LDA predicts that Ti4CN3 (space group Pmmm) has a density of states within about 0.4 eV of the Fermi level of 0.368 states/eV per atom.
PBE+D3(BJ) gives an isolated sheet of NbSSe (space group R3m) (4 layers) (remark: doubtful) a work function of 5.83 eV.
r2SCANh gives Sn_Al in calcite-type AlBO3 (1 in 8) a calculated widest gap near the Fermi level of 3.775 eV, a calculated gap between filled and empty levels of 1.356 eV, a net spin moment of the cell of 1 μB and a largest spin moment on one atom of 0.221 μB.
LDA predicts that the (110) surface plane of rutile TiO2 (space group P4_2/mnm) (12.9 Å film) has a mean distance to the nearest neighbour of 1.854 Å, a distance between the film's outermost nuclei of 12.38 Å and a shortest distance between two atoms of 1.781 Å.
PBE+D3 gives Cu_In[0] in chalcopyrite CuInSe2 (32-atom cell) (remark: doubtful: the moment doesn't fit the electron count, so bands are partly filled on this k-mesh) a net spin moment of the cell of 0.579 μB and a largest spin moment on one atom of 0.053 μB.
PBEsol gives a thin film exposing the (110) face of MgAu (about 9 Å thick, with Zn for the outermost Mg) a mean distance to the nearest neighbour of 2.730 Å, a height between the outermost atoms of 6.746 Å and a distance from a replaced site to the nearest atom of the rest of the film of 2.742 Å.
HSE06@PBE gives the (010) surface plane of AlBN2 (space group Cm) (4.0 Å film) a calculated smallest direct gap of 2.469 eV.
PBEsol predicts that the (100) surface plane of ZrGeTe (space group P4/nmm) (11.6 Å film) has a mean distance to the nearest neighbour of 2.801 Å, a distance between the film's outermost nuclei of 9.966 Å and a shortest distance between two atoms of 2.641 Å.
LAK gives Al_Ge (next to 2 S and 1 Se) in a sheet of ordered GeS0.5Se0.5 (25% Al) (remark: doubtful) an ionization energy of 3.61 eV.
PBE gives a thin film exposing the (0001) face of VSi2 (about 8 Å thick, with Ti for the outermost V) (remark: doubtful) a calculated band gap of 0.00 eV.
AM05 gives TaW2Si6 (space group C2/m) a density of states within about 0.4 eV of the Fermi level of 0.224 states/eV per atom.
PET-OMAD-S (machine-learned potential) predicts that In2GaAlSb4 (space group Cm) has a shear modulus (Hill average) of 24.04 GPa and a Young's modulus (Hill average) of 61.26 GPa.
PBE predicts that the (11-20) surface plane of ordered Sn1.5Ge0.5C (space group P3m1) (5.7 Å film) has a surface energy of 0.35 J/m2.
PBE+D3 gives an isolated sheet of matlockite-type CaHBr (3 layers) an electron affinity of 2.75 eV.
PBEsol predicts that TaNbN (space group P3m1) has a lattice constant a of 3.098 Å and a lattice constant c of 4.809 Å.
PBE gives the (010) surface plane of Ru2PtNi (space group Cm) (6.6 Å film) a density of states within about 0.2 eV of the Fermi level of 1.666 states/eV per atom.